With r²SCAN+rVV10, we obtain for Ag2Sn3Se4 [C2/m] a calculated least direct gap of 0.39 eV and a calculated band gap with spin-orbit coupling of 0.33 eV.
Calculations on CdF6HgSr [P-31c] with DFT-r2SCAN yield an energy above hull of 80 meV/atom, a cohesive energy of 3.66 eV/atom, a density of 5.58 g/cm³ and a formation energy with spin-orbit coupling of -2.695 eV/atom.
Calculations on Ir3Nb4Rh [Pmmm] with DFT-r2SCAN yield a shear modulus of 102 GPa, a Young's modulus of 270 GPa, a Poisson ratio of 0.33, a density of 13.8 g/cm³, a hydrostatic bulk modulus of 264 GPa and a universal anisotropy index of 1.1.
With r²SCAN with spin–orbit coupling, we obtain for AsMoNaO6 [Pca2_1] a valence spin splitting of 0.00 meV and a conduction spin splitting of 0.00 meV.
Calculations on PtAg8Au2 [Immm] with DFT-r2SCAN yield a states at the Fermi level of 0.28 per eV per atom.
Calculations on FrCuSb2S4 [C2/c] with r²SCAN+rVV10 yield a field gradient Vzz (Fr) of -6.60 ×10²¹ V/m², a field gradient's asymmetry (Fr) of 0.74, a field gradient Vzz (Cu) of -4.11 ×10²¹ V/m², a field gradient's asymmetry (Cu) of 0.46, a quadrupole coupling size (Cu) of 21.9 MHz and a highest NQR line (Cu) of 11.3 MHz.
Calculations on N7Th2U2 [Fd-3m] with DFT-r2SCAN yield a states at the Fermi level per eV per atom of its element (Th 6d) of 0.050, a states at the Fermi level per eV per atom of its element (Th 5f) of 0.26, a states at the Fermi level per eV per atom of its element (U 6d) of 0.014, a states at the Fermi level per eV per atom of its element (U 5f) of 0.46 and a states at the Fermi level per eV per atom of its element (N 2p) of 0.62.
Calculations on AgGa2Sr3 [Cmmm] with DFT-r2SCAN yield a mean Bader charge (Sr) of 1.27 e, a mean Bader charge (Ag) of -1.24 e and a mean Bader charge (Ga) of -1.29 e.
Calculations on Ge2Pt5Y [Immm] with DFT-r2SCAN yield an elastic constant (C11) of 195 GPa, an elastic constant (C12) of 152 GPa, an elastic constant (C13) of 130 GPa, an elastic constant (C22) of 335 GPa, an elastic constant (C23) of 158 GPa and an elastic constant (C33) of 235 GPa.
Calculations on Al4Co2Mn [R-3m] with DFT-r2SCAN yield a states at the Fermi level of 0.33 per eV per atom.
Calculations on Au6MgPd2 [P4_2/mnm] with DFT-r2SCAN yield a states at Fermi level with spin-orbit coupling of 0.27 per eV per atom.
Calculations on CNP2Zr4 [P-3m1] with DFT-r2SCAN yield a field gradient Vzz (C) of 0.31 ×10²¹ V/m², a field gradient's asymmetry (C) of 0.00, a field gradient Vzz (P) of -0.59 ×10²¹ V/m², a field gradient's asymmetry (P) of 0.00, a field gradient Vzz (N) of -0.08 ×10²¹ V/m² and a field gradient's asymmetry (N) of 0.00.
Calculations on Cu2O5Y2 [Pna2_1] with DFT-r2SCAN yield a largest spin moment within a sphere of 0.64 μB, a mean spin splitting in the top 1 eV of filled states of 0.003 eV, a mean spin splitting in the bottom 1 eV of empty states of 0.00 eV and a best other order less best altermagnet of 0.4 meV per magnetic atom.
Calculations on Cs2MgS4Ti [Fddd] with r²SCAN+rVV10 yield an electron effective mass of 2.40 electron masses.
Calculations on Hf2TiNiIr2Al3 [Amm2] with DFT-r2SCAN yield a states at the Fermi level per eV per atom of its element (Hf 5d) of 0.23, a states at the Fermi level per eV per atom of its element (Ti 3d) of 0.30, a states at the Fermi level per eV per atom of its element (Ni 3d) of 0.19, a states at the Fermi level per eV per atom of its element (Ir 5d) of 0.12 and a states at the Fermi level per eV per atom of its element (Al 3p) of 0.15.
With DFT-r2SCAN, we obtain for BaO8V2Zn2 [R-3] a bulk over shear modulus of 1.90, a longitudinal sound speed of 5.13 km/s, a transverse sound speed of 2.85 km/s, a mean sound speed of 3.18 km/s, a Debye temperature of 404 K and a minimum lattice thermal conductivity of 1.1 W/(m K).